Co3Fe3Si2 in No. 160, (0001) in-plane biaxial strain of -0.5% | MACE-MPA-0 (machine-learned potential) | elastic strain energy 0.833 meV atom⁻¹ | average in-plane normal stress (+ tensile, − compressive) -2.433 GPa
CeRu4P12 in Im-3, at 4 GPa | MACE-MPA-0 (machine-learned potential) | volume per atom 15 Å^3/atom
C2SiTa in No. 156, (0001) in-plane biaxial strain of +1.5% | r²SCAN+SOC (remark: doubtful) | electronic DOS in a window of about ±0.4 eV centered on the Fermi energy 0.172 states/eV per atom
BiSc2F9 in Cmmm | PET-MAD-S 1.6 (machine-learned potential) | bulk modulus K 81 GPa
Ca3Ag3As2P in P-62c | PBEsol | volume per atom 20 Å^3/atom
CoNi4Si10 in No. 71 | PET-OMat-S (machine-learned potential) | E_f -0.4 eV per atom
bismuth(III) oxide in No. 164 | PBE | calculated energy gap 1.1 eV [expt.: Bi2O3 (α): band gap = 2.85 eV (indirect)]
SSeW, two-dimensional (2D) nanosheet | PBE0@PBE (remark: doubtful) | VBM depth below vacuum 5.6 eV
ordered Na0.5Li0.5S in No. 156 | TASK | electron band mass 0.68 m_0
ordered Mg0.5Zn0.5O in No. 156, (10-10) in-plane biaxial strain of +1% | rigid-ion Morse (force field) | volume per atom 12 Å^3/atom
Se5VW in No. 31, at 2.5 GPa | HSE06 | total magnetic moment per atom 0.1 μ_B/atom
O6Pb2SnZr in No. 38, (001) in-plane biaxial strain of +2% | PBEsol (remark: doubtful) | direction-averaged hole mass m_h (harmonic mean) 1.661 m_0 | elastic strain energy 8.010 meV atom⁻¹
diopside (CaMgSi2O6) in C2/c, +1% biaxial strain in the (001) plane | HSE06@PBE | calculated lowest direct band-gap energy E_dir 7.142 eV
NbNi4 in No. 87 | PBEsol | mass per unit volume 9.376 g cm⁻³ | average distance from each atom to its closest neighbor 2.491 Å | unit cell dimension a 5.727 Å | c 3.538 Å | ⟨d⟩ from the Nb site to its 12 NNs 2.556 Å
NiAs-type chromium antimonide in No. 194 | WC | electronic DOS in a window of about ±0.2 eV centered on the Fermi energy 0.565 states/eV per atom | ⟨v_F⟩ 4.618 10⁵ m/s | spin polarization near the Fermi level 24.40 % | largest local spin magnetic moment μ_spin 2.630 μB [expt.: ordered moment = 2.7 μB (B8_1 (NiAs type), for Cr, given as 2S, below Neel point, neutron diffraction)]
ordered Si0.5Ge0.5 in No. 164, (11-20) in-plane biaxial strain of +0.8% | PBE | unit cell dimension a 3.972 Å | c 6.580 Å | mass per unit volume 3.743 g cm⁻³ | average distance from each atom to its closest neighbor 2.432 Å | shortest Si nearest-neighbour distance 2.408 Å | maximum first-shell bond length around silicon 2.457 Å